- ScNi3Cu2 (R3m): r²SCAN cell volume per atom 12.4 Å3/atom
- Sc5Te7 (P2_1/m): r²SCAN+rVV10 cell volume per atom 29.0 Å3/atom
- Cu3Ga2Al2 (P4/mmm): r²SCAN cell volume per atom 14.0 Å3/atom
- Al2Te2Se (Cmc2_1): r²SCAN+rVV10 cell volume per atom 29.9 Å3/atom